Computed values

Q: What does r²SCAN ΔSCF on r²SCAN+rVV10 geometries give for a surface Zr atom (bonded to 6 O, and to N of the adsorbate; 1.2 Å below the adsorbate-free surface's top heavy atom) beside the adsorbed product of the step O-Zr(NEtMe)3* + H2O → O-Zr(NEtMe)2(OH)* + HNEtMe (earlier: Zr(NEtMe)4 binds at O-H and loses NEtMe as HNEtMe) on hydroxylated (-111) surface of monoclinic ZrO2 with 4.5 bridging OH groups per nm² (adsorption density 0.75 nm⁻²) (remark: its lab check passed, but had no case like this; its calibration, in a metal, may not carry over; the product may have lower forms; less sure for a transition metal in a compound)?
A: The E_B(Zr 3d5/2) (adsorbate-free surface E_vac = 0, calibrated to one experimental line) is 186.27 eV.